- Si–O cleavage reaction Si(OSiH3)2(CH3)–OSiH3 + HF2⁻ + NH4⁺ in water (cluster model of low-κ OSG), 3 further explicit waters, etchant at 1 mol/L, its parts already together, associative path: LC-ωPBE-D3(BJ)/SMD//B3LYP-D4 (remark: this method missed its lab check; in ωB97M-V/SMD it lies below a neighboring minimum, so is no barrier from that side) G_rel of the 1st TS (forming Si–F bond, 25 °C, zero at separated reactants) 68.3 kJ mol⁻¹, ΔG‡ of the second TS (Si–O scission with H transfer, 25 °C) measured from the separated reactants 66.7 kJ mol⁻¹
- aqueous cleavage of the Si-H bond of Si-H at a corner of a ten-atom cage cut from silicon and capped with H, as on a (111) face (a cluster model of silicon) by water, 3 further explicit waters, in pure water, associative path: ωB97M-V/C-PCM//B3LYP-D4 (remark: this method missed its lab check; in ωB97M-V/SMD it lies below a neighboring minimum, so is no barrier from that side) free energy of activation from the separated reactants to the first transition state at 25 °C (Si–O bond formation with 2 hydrogen transfers) 125.7 kJ mol⁻¹
- oxidation of the Si-Si bond in the silicon cluster model Si(OH)F2-SiH3 by H2O2 in aqueous solution, 3 further explicit waters, etchant at 1 mol/L, multistep oxidation: r2SCAN-D4/SMD//B3LYP-D4 (remark: this method missed its lab check; in ωB97M-V/SMD it lies below a neighboring minimum, so is no barrier from that side) free energy of TS1 (Si–O formation with H transfer) relative to the isolated reactants at 25 °C 30.2 kJ mol⁻¹
- aqueous cleavage of the Si-O bond of SiF2-O in the ring SiF2O(SiH2O)4 (a cluster model of SiO2) by F⁻, 3 further explicit waters, etchant at 1 mol/L, associative path: LC-ωPBE-D3(BJ)/SMD//B3LYP-D4 (remark: this method missed its lab check; in ωB97M-V/SMD it lies below a neighboring minimum, so is no barrier from that side) G_rel of the 1st TS (forming Si–F bond, 25 °C, zero at separated reactants) 29.2 kJ mol⁻¹, relative Gibbs energy of TS4 (Si-O bond breaking, 25 °C, separated reactants set to zero) 28.0 kJ mol⁻¹
- aqueous cleavage of the Si-N bond of SiH-NH at a corner of the cage Si4(NH)6, whose other corners bear H (a cluster model of silicon nitride) by acid hydrolysis with H3O⁺, 3 further explicit waters, etchant at 1 mol/L, associative path: ωB97M-V/SMD//B3LYP-D4 (remark: this method missed its lab check; no saddle was found, so a constrained structure stands in for it) G_rel of the 1st TS (forming Si–O bond, 25 °C, zero at separated reactants) -2.7 kJ mol⁻¹
- the aqueous cleavage of the Si-H bond of Si(SiH3)2F-H (a cluster model of silicon) by OH⁻, 3 further explicit waters, etchant at 1 mol/L, associative path: LC-ωPBE-D3(BJ)/SMD//B3LYP-D4 (remark: this method missed its lab check; in ωB97M-V/SMD it lies below a neighboring minimum, so is no barrier from that side) free energy of activation from the separated reactants to the first transition state at 25 °C (Si–O bond formation with 2 hydrogen transfers) 32.9 kJ mol⁻¹
- aqueous reaction in which the HO2⁻ anion oxidizes the germanium–silicon bond of the SiGe model cluster GeH(SiH3)F-SiH3, 3 further explicit waters, etchant at 1 mol/L, multistep oxidation: PBE0-D3(BJ)/SMD//B3LYP-D4 (remark: this method missed its lab check; no saddle was found, so a constrained structure stands in for it) G_rel of the 1st TS (forming Ge–O bond, 25 °C, zero at separated reactants) 26.3 kJ mol⁻¹
- aqueous reaction in which the HO2⁻ anion oxidizes the silicon–germanium bond of the SiGe model cluster Si(GeH3)F2-GeH3, 3 further explicit waters, etchant at 1 mol/L, multistep oxidation: ωB97M-V/SMD//B3LYP-D4 (remark: this method missed its lab check; no saddle was found, so a constrained structure stands in for it; in ωB97M-V/SMD it lies below a neighboring minimum, so is no barrier from that side) G_rel of the 1st TS (forming Si–O bond, 25 °C, zero at separated reactants) 19.9 kJ mol⁻¹
- F⁻-mediated splitting of SiF3-SnH3 (SiGeSn model cluster) at its Si–Sn bond under aqueous conditions, 3 further explicit waters, etchant at 1 mol/L, associative path: r2SCAN-D4/SMD//B3LYP-D4 (remark: this method missed its lab check; no saddle was found, so a constrained structure stands in for it) G_rel of the 1st TS (forming Si–F bond, 25 °C, zero at separated reactants) 26.3 kJ mol⁻¹
- hydrolytic cleavage of Si–H by liquid water in the Si(GeH3)2(SiH3)–H cluster representing SiGe, 3 further explicit waters, in pure water, associative path: ωB97M-V/SMD//B3LYP-D4 (remark: this method missed its lab check; in ωB97M-V/SMD it lies below a neighboring minimum, so is no barrier from that side) free energy of activation from the separated reactants to the first transition state at 25 °C (Si–O bond formation with 2 hydrogen transfers) 114.8 kJ mol⁻¹
- aqueous-phase Si–H bond breaking induced by HF2⁻ in the Si(GeH3)F2–H cluster representing SiGe, 3 further explicit waters, etchant at 1 mol/L, associative path: LC-ωPBE-D3(BJ)/SMD//B3LYP-D4 (remark: this method missed its lab check; in ωB97M-V/SMD it lies below a neighboring minimum, so is no barrier from that side) G_rel of the 1st TS (forming Si–F bond, 25 °C, zero at separated reactants) 24.1 kJ mol⁻¹
- the aqueous cleavage of the Si-Br bond of SiH3-Br by water, 3 further explicit waters, in pure water, associative path: PBE0-D3(BJ)/SMD//B3LYP-D4 (remark: this method missed its lab check; no saddle was found, so a constrained structure stands in for it; in ωB97M-V/SMD it lies below a neighboring minimum, so is no barrier from that side) G_rel of the 1st TS (forming Si–O bond, 25 °C, zero at separated reactants) 19.1 kJ mol⁻¹
- the aqueous oxidation of the Si-H bond of SiHF2-H by HO2⁻, 3 further explicit waters, etchant at 1 mol/L, multistep oxidation: LC-ωPBE-D3(BJ)/SMD//B3LYP-D4 (remark: this method missed its lab check; no saddle was found, so a constrained structure stands in for it) free energy of TS1 (Si–O formation with H transfer) relative to the isolated reactants at 25 °C 21.1 kJ mol⁻¹
- H3PO4-promoted aqueous-phase hydrolysis of the Si-O linkage in the SiF3-OSi(OH)3 cluster representing SiO2, 3 further explicit waters, etchant at 1 mol/L, associative path: r2SCAN-D4/SMD//B3LYP-D4 (remark: this method missed its lab check; no saddle was found, so a constrained structure stands in for it) G_rel of the 1st TS (forming Si–O bond, 25 °C, zero at separated reactants) 12.9 kJ mol⁻¹
- Si–H bond breaking by F⁻ attack on Si(GeH3)F2-H in water (cluster model for SiGe), 3 further explicit waters, etchant at 1 mol/L, associative path: LC-ωPBE-D3(BJ)/SMD//B3LYP-D4 (remark: this method missed its lab check; no saddle was found, so a constrained structure stands in for it; in ωB97M-V/SMD it lies below a neighboring minimum, so is no barrier from that side) G_rel of the 1st TS (forming Si–F bond, 25 °C, zero at separated reactants) 34.3 kJ mol⁻¹
- Ge–Si bond oxidation by aqueous HO2⁻ in the Ge(OSiH3)3-SiH3 cluster model of native-oxide-covered SiGe, 3 further explicit waters, etchant at 1 mol/L, multistep oxidation: ωB97M-V/SMD//B3LYP-D4 (remark: this method missed its lab check; the vibrations don't confirm a saddle) G_rel of the 1st TS (forming Ge–O bond, 25 °C, zero at separated reactants) 23.0 kJ mol⁻¹
- H2O2-mediated oxidation of the SiGe model compound Si(GeH3)3–H at the Si–H bond in water, 3 further explicit waters, etchant at 1 mol/L, multistep oxidation: ωB97M-V/SMD//B3LYP-D4 (remark: this method missed its lab check; in ωB97M-V/SMD it lies below a neighboring minimum, so is no barrier from that side) free energy of activation from the separated reactants to the first transition state at 25 °C (Si–O bond formation with 2 hydrogen transfers) 102.7 kJ mol⁻¹
- Si–N bond-breaking step in wet etching of silicon nitride by aqueous HF in the presence of H3O⁺ (SiH-NH at one corner of a Si4(NH)6 cage cluster, H at the others), 3 further explicit waters, etchant at 1 mol/L, its parts already together, associative path: LC-ωPBE-D3(BJ)/SMD//B3LYP-D4 (remark: this method missed its lab check; in ωB97M-V/SMD it lies below a neighboring minimum, so is no barrier from that side) free energy of activation from the separated reactants to the first transition state at 25 °C (Si–F bond formation with 3 hydrogen transfers) -30.0 kJ mol⁻¹, ΔG_TS2 relative to the free reactants (Si-N breaking, T = 25 °C) -92.3 kJ mol⁻¹
- SiHF-Si + HF2⁻ reaction in water (Si–Si cleavage, (100)-like edge of the H-capped Si10 cage), 3 further explicit waters, etchant at 1 mol/L, associative path: ωB97M-V/SMD//B3LYP-D4 (remark: this method missed its lab check; no saddle was found, so a constrained structure stands in for it) G_rel of the 1st TS (forming Si–F bond, 25 °C, zero at separated reactants) 39.7 kJ mol⁻¹
- the aqueous cleavage of the Si-N bond of Si(OH)3-NHCH3 (a cluster model of SiCN) by water, 3 further explicit waters, in pure water, associative path: ωB97M-V/C-PCM//B3LYP-D4 (remark: this method missed its lab check; in ωB97M-V/SMD it lies below a neighboring minimum, so is no barrier from that side) free energy of TS1 (Si–O formation with H transfer) relative to the isolated reactants at 25 °C 52.4 kJ mol⁻¹, free energy of the second transition state (2 hydrogen transfers) with respect to the isolated reactants at 25 °C 46.4 kJ mol⁻¹
- aqueous-phase scission of the silicon–oxygen bond in Si(OSiH3)(OH)2-OSiH3 (a molecular model for SiO2) by HCl, 3 further explicit waters, etchant at 1 mol/L, its parts already together, associative path: r2SCAN-D4/SMD//B3LYP-D4 (remark: this method missed its lab check; in ωB97M-V/SMD it lies below a neighboring minimum, so is no barrier from that side) free energy of activation from the separated reactants to the first transition state at 25 °C (Si–Cl bond formation with 2 hydrogen transfers) 84.0 kJ mol⁻¹
- the aqueous cleavage of the Si-F bond of SiH(SiH3)2-F (a cluster model of silicon after a halogen's etch) by acid hydrolysis with H3O⁺, 3 further explicit waters, etchant at 1 mol/L, associative path: PBE0-D3(BJ)/SMD//B3LYP-D4 (remark: this method missed its lab check; no saddle was found, so a constrained structure stands in for it; probably too high, as the hydronium must stay beside the bond) G_rel of the 1st TS (forming Si–O bond, 25 °C, zero at separated reactants) 73.6 kJ mol⁻¹
- Si(CH3)2(OH)-OSi(OH)3 + H2O reaction (aqueous, H3PO4-assisted, Si-O cleavage, low-k OSG cluster model), 3 further explicit waters, etchant at 1 mol/L, associative path: LC-ωPBE-D3(BJ)/SMD//B3LYP-D4 (remark: this method missed its lab check; in ωB97M-V/SMD it lies below a neighboring minimum, so is no barrier from that side) free energy of TS1 (Si–O formation with H transfer) relative to the isolated reactants at 25 °C 99.1 kJ mol⁻¹, ΔG‡ of the second TS (Si–O scission with H transfer, 25 °C) measured from the separated reactants 104.6 kJ mol⁻¹
- the aqueous oxidation of the Si-Si bond of Si(OH)3-SiH3 (a cluster model of silicon) by H2O2, 2 further explicit waters, etchant at 1 mol/L, multistep oxidation: PBE0-D3(BJ)/SMD//B3LYP-D4 (remark: this method missed its lab check; in ωB97M-V/SMD it lies below a neighboring minimum, so is no barrier from that side) free energy of activation from the separated reactants to the first transition state at 25 °C (Si–O bond formation with 2 hydrogen transfers) 72.9 kJ mol⁻¹, ΔG(separated reactants → TS2) at 25 °C (H transfer) 73.6 kJ mol⁻¹